Simulation summary

Task: estimate the r2SCAN meta-GGA result for CaYIn$_{2}$ in Fm$\bar{3}$m, No. 225.
Answer: small-sphere absorption in water over the 400–700 nm range 14 μm²/μm³ and small-sphere absorption in water over the 700–1350 nm range 6.8 μm²/μm³

Q: What does r2SCAN meta-GGA give for LiPuOSe in P4/nmm?
A: The magnitude of the Pu spin magnetic moment with spin-orbit coupling is 4.19 μB and the total spin moment M$_{spin}$ with spin–orbit coupling (SOC) is 4.83 μB per formula unit.

Q: What does r²SCAN+U+rVV10 shifted to the HSE06 gap give for MnICl in P2$_{1}$/m, No. 11?
A: The refractive index along c* at a wavelength of 589 nm is 2.03, the RI at 589 nm (along a) is 2.04 and the n (E ∥ b, λ = 589 nm) is 2.08.

Q: What does r2SCAN meta-GGA give for NbCuZnIn in Pmmm, No. 47?
A: The worst-axis resistivity scaling figure of merit ρ$_{0}$ × λ is 18.4 ×10⁻¹⁶ Ω m².

Task: estimate the r2SCAN meta-GGA result for La$_{2}$PdCu$_{3}$As$_{4}$ in P$\bar{4}$m2, No. 115.
Answer: ε$_{2}$^inter(3 eV) 13 and ε$_{2}$^inter(5 eV) 8.0

Q: What does r²SCAN+U+rVV10 give for Tl$_{3}$W$_{2}$Cl$_{9}$ in P6$_{3}$/mmc, No. 194?
A: The Cl 3p-band center vs. VBM (occupied states) is -2.91 eV.

Task: estimate the r2SCAN meta-GGA result for CaAu$_{2}$In in Fm$\bar{3}$m, No. 225.
Answer: shear modulus μ 18.9 GPa, Young's modulus 52.1 GPa, Poisson's ratio σ 0.38, volumetric mass density 10.7 g/cm3, hydrostatic bulk modulus 72.1 GPa and universal anisotropy index A^U 0.25

Q: What does r2SCAN meta-GGA give for HfZrNi in Fmmm, No. 69?
A: The N(E$_{F}$) including spin-orbit coupling is 0.74 per eV per atom and the cohesive energy including spin-orbit coupling is 5.71 eV atom⁻¹.

Q: What does r²SCAN+rVV10 give for C$_{24}$H$_{30}$F$_{8}$N$_{2}$O$_{6}$ in P$\bar{1}$, No. 2?
A: The nearest-neighbour H–N distance is 1.01 Å, the nearest-neighbour C–H distance is 1.08 Å, the nearest-neighbour C–F distance is 1.35 Å, the nearest-neighbour C–N distance is 1.35 Å and the nearest-neighbour C–O distance is 1.42 Å.

Q: What does HSE06 hybrid DFT give for Ni$_{3}$Fe(PO$_{4}$)$_{4}$ in Pm, No. 6?
A: The calculated band gap E$_{g}$ is 0.5 eV.

Q: What does r²SCAN+rVV10 give for C$_{11}$H$_{16}$N$_{4}$O$_{5}$ in P2$_{1}$, No. 4?
A: The mean C Bader volume is 7.4 Å³, the mean H Bader volume is 4.8 Å³, the mean O Bader volume is 17.4 Å³ and the mean N Bader volume is 14.0 Å³.

Q: What does r²SCAN+rVV10 give for C$_{27}$H$_{26}$O$_{5}$S in P1, No. 1?
A: The V/N is 9 A^3/atom.

Q: What does r2SCAN meta-GGA give for LaCo3SiB in P6/mmm (remark: metallic, and in good metals electrons carry most of the heat)?
A: The B/G ratio is 2.61, the longitudinal sound velocity is 5.83 km/s, the shear wave velocity is 2.93 km/s, the average speed of sound is 3.29 km/s, the θ$_{D}$ is 420 K and the glass limit of κ$_{lat}$ is 1.2 W/(m·K).

Task: estimate the r2SCAN meta-GGA result for Mn3Ni12Ga in P4/mmm.
Answer: enthalpy of formation -0.2 eV atom⁻¹

Task: estimate the r²SCAN+U result for CaYNiO4 in I4mm.
Answer: mean Ca Bader volume 11.5 Å³, mean Y Bader volume 12.5 Å³, mean Ni Bader volume 6.8 Å³ and mean O Bader volume 12.4 Å³

Q: What does r2SCAN meta-GGA give for HfZrC in C2/m, No. 12?
A: The average imaginary part of the interband relative permittivity (800–2500 nm) is 23.

Q: What does r2SCAN meta-GGA give for ZnSn$_{2}$O$_{2}$(PO$_{4}$)$_{2}$ in Fdd2, No. 43?
A: The main component V$_{zz}$ of the EFG tensor at P is 2.45 ×10²¹ V/m² and the quadrupole asymmetry parameter for phosphorus is 0.63.

Q: What does HSE06 hybrid DFT give for La3Y2ScTe6 in C2/m?
A: The calculated band gap E$_{g}$ is 0.0 eV.

Task: estimate the r2SCAN meta-GGA result for V4Sn2CN in P-3m1.
Answer: average imaginary part of the interband relative permittivity (800–2500 nm) 38

Task: estimate the r2SCAN meta-GGA result for RhGa$_{3}$ in P4$_{2}$/mnm, No. 136.
Answer: density of electronic states at ε$_{F}$ 0.16 per eV per atom

Task: estimate the r2SCAN meta-GGA result for La$_{8}$Rh$_{5}$Ag in I$\bar{4}$, No. 82 (remark: metallic, and in good metals electrons carry most of the heat).
Answer: B/G ratio 3.72, longitudinal sound velocity 3.17 km/s, shear wave velocity 1.41 km/s, average speed of sound 1.59 km/s, θ$_{D}$ 158 K and glass limit of κ$_{lat}$ 0.37 W/(m·K)

Task: estimate the r2SCAN meta-GGA result for LiTlF4 in I41/a.
Answer: nearest-neighbour Li–F distance 1.88 Å and nearest-neighbour Tl–F distance 2.24 Å

Q: What does r²SCAN+U give for NaNdFeWO$_{6}$ in P2$_{1}$, No. 4?
A: The main component V$_{zz}$ of the EFG tensor at W is 14.7 ×10²¹ V/m² and the quadrupole asymmetry parameter for tungsten is 0.11.

Task: estimate the r2SCAN meta-GGA result for BaMgAgGa$_{2}$ in Imm2, No. 44.
Answer: average imaginary part of the interband relative permittivity (800–2500 nm) 27